Computed values

With RPBE, we obtain for the bcc Mo(110) / 4 atomic planes of bcc Ta(110) / CsCl-type NiAl(110) junction (bottom-up layer order, 6:6:4 surface meshes in the common cell, largest strain 2.4%, in-plane misorientation of close-packed rows 0° between layers 1 and 2 and 16° between layers 2 and 3) (remark: the same calculation in r2SCAN missed its lab check; an idealized interface; a layer is distorted or partly rebuilt) a work of adhesion (between the lower Mo and the Ta) of 5.19 J/m² and an adhesion energy W_ad between the Ta film and the top NiAl of 3.10 J/m².
Calculations on CaPtSi (P213) (structure optimized with r2SCAN) with LAK + Boltzmann transport with a constant mean free path (remark: not checked against measurements) yield a transverse orbital magnetoresistance Δρ/ρ at Bλ = 100 T nm (averaged over three axes) of 0.87 %, a transverse orbital magnetoresistance Δρ/ρ at Bλ = 1000 T nm (averaged over three axes) of 40 %, a three-axis-averaged longitudinal orbital magnetoresistance at Bλ = 100 T·nm of 0.38 % and a three-axis-averaged longitudinal orbital magnetoresistance at Bλ = 1000 T·nm of 7.7 %.